First-principles data

crystal	symmetry	system	theory	remark	result	experimental value
B20 RhSn	-	(001)-oriented surface, film 7.6 angstroms in thickness	LDA	-	surface formation energy 1.27 J/m²	-
BaSr2Hg3	P-3m1	-	SevenNet-l3i5 (machine-learned potential)	-	v_t (polycrystal) 1.340 km/s; elastic Debye temperature θ_D 136.7 K	-
Co2 Fe1	P-3m1	(0001)-oriented surface, film 12.1 angstroms in thickness	PBE	doubtful: it includes the strain energy of another functional's geometry	surface formation energy 2.22 J/m²	-
Mo3 S8 W1	Cm	-	HSE06@PBE	-	computed min. direct gap 2.130 eV	-
3R-WS2	-	sheet, 1-layer slab	revTPSS	-	electron effective mass m* 0.30 m_e	-
Ag1 Cu1	R-3m	(11-20)-oriented surface, film 8.3 angstroms in thickness	r²SCAN	-	surface formation energy 1.18 J/m²	-
CaNiZnP2	I-4m2	Ag substituting for Ni, 1 in 5	r²SCAN	doubtful: it includes the strain energy of another functional's geometry	substitution energy E_sub 0.95 eV	-
face-centered tetragonal In	-	-	PET-MAD-S 1.6 (machine-learned potential)	-	elastic stiffness c11 41.09 GPa; elastic stiffness c12 35.39 GPa; elastic stiffness c13 35.50 GPa; elastic stiffness c33 48.49 GPa; elastic stiffness c44 3.69 GPa	C11 44.5 GPa (single crystal, 293 K), C12 40 GPa (single crystal), C13 40.5 GPa (single crystal, 293 K), C33 45.15 GPa (tetragonal, single crystal, 300 K, adiabatic), C44 6.5 GPa (single crystal)
Ge1 Mg2 N4 Sn1	Pc	substitutional carbon impurity at the nitrogen site (C_N) (site 4 of 4), doped with 6.25% carbon	PBE	-	total spin moment m_s of the cell 0.999 μB; maximum local spin moment 0.338 μB	-
Al1 Ga1 N3 Sc1	C2/c	-	PET-OMAD-S (machine-learned potential)	-	volume per atom 9.7 Å3/atom	-
Cd3 Hg1 S4	P3m1	-	PBEsol	-	unit cell dimension a 4.140 Å; unit-cell parameter c 13.47 Å	-
Sb2 Se1 Te2	R3m	sheet, 2-layer	PBE+D3(BJ)	doubtful	CBM depth below vacuum 4.88 eV	-
wurtzite GaSb	-	(10-10)-oriented surface, film 14.9 angstroms in thickness	PBE+D3(BJ)	-	CBM depth below vacuum 3.97 eV	GaSb (F-43m): electron affinity 4.06 eV (approximate value)
C1 N3 Nb2 Ta2	P3m1	-	r²SCAN	-	N(E) within ~0.2 eV of E_F 0.332 states/eV per atom	-
alpha-NaAlO2	-	(11-20)-oriented surface, film 8.6 angstroms in thickness	r²SCAN	-	CBM depth below vacuum 1.45 eV	-
TeSe5	C2	(100) surface, 5.3 Å film	PBEsol	-	CBM depth below vacuum 5.37 eV	-
In1 N3 Sc1 Y1	Imm2	neutral hydrogen at an interstitial site (H_i), 30-atom host supercell, chemical potentials taken from the elemental phases	r²SCAN	-	formation energy 1.64 eV	-
Hf1 Se4 Ta1	C2/m	sheet, 1-layer slab	PBE+D3(BJ)	-	cleavage energy E_cl 0.53 J/m²	-
Al1 In1 P1 Sb1	R3m	(11-20)-oriented surface, film 10.7 angstroms in thickness	LDA	doubtful: it includes the strain energy of another functional's geometry	surface formation energy 0.70 J/m²	-
Ta2 W1	Fmmm	(010)-oriented surface, film 11.5 angstroms in thickness	PBEsol	-	mean nearest-neighbour distance 2.739 Å; vertical distance between the film's topmost and bottommost nuclei 9.202 Å; closest atom–atom distance 2.715 Å	-
Al5 Ga1 N6	R3	neutral antisite gallium on the aluminum sublattice (Ga_Al) (site 3 of 3), 48-atom host supercell, chemical potentials taken from the elemental phases	PET-OMat-S (machine-learned potential)	-	formation energy 1.94 eV	-
AlB2-type NbB2	P6/mmm	(11-20) surface, 6.2 Å film	LDA	-	work function 5.09 eV	NbB2 (P6/mmm): work function 3.65 eV (probably effective work function, type uncertain, thermionic emission)
InGaAlAs3	Imm2	(010) surface, 4.2 Å film	PBE	-	mean nearest-neighbour distance 2.470 Å; vertical distance between the film's topmost and bottommost nuclei 3.098 Å; closest atom–atom distance 2.422 Å	-
MgCdInGa3O8	R3m	-	PW91	-	electron effective mass m* 0.21 m_e	-
I4 S1 Sb4 Se3	Pm	-	PBE+D3(BJ)	-	formation energy -0.49 eV atom⁻¹	-
Co1 Ge2 Pt1	Pmn21	(100)-oriented surface, film 5.4 angstroms in thickness	PBE	-	surface formation energy 1.41 J/m²	-
Ag1 Cl2 Na1	P4/mmm	(110)-oriented surface, film 11.0 angstroms in thickness	r²SCAN	-	ionization energy 5.24 eV	-
Ni4GeSi3	Pmm2	-	LAK	-	N(E) within ~0.4 eV of E_F 0.285 states/eV per atom	-
Fe1 Ir3	Pm-3m	(111)-oriented surface, film 6.5 angstroms in thickness	PBE	doubtful: it includes the strain energy of another functional's geometry	surface formation energy 2.31 J/m²	-
Al1 In1 N2	Pmn21	-	PBEsol	-	unit cell dimension a 3.296 Å; cell length b 5.844 Å; unit-cell parameter c 5.289 Å; ρ 5.536 g/cm^3; mean nearest-neighbour distance 1.948 Å; average distance from In to its 4 nearest neighbors 2.138 Å	-
1T-NbS2	-	neutral sulfur interstitial (S_i), (0001)-oriented, in-plane biaxial strain of +1%, supercell size 27 atoms	PBE+D3(BJ)	-	maximum atomic displacement in the host lattice 0.232 Å	-
In1 N1	-	(11-20)-oriented surface, film 7.2 angstroms in thickness	PBE	-	computed band gap E_g 0.53 eV	bulk In1 N1 (wurtzite, P63mc): band gap 0.7 eV (298 K, approximate)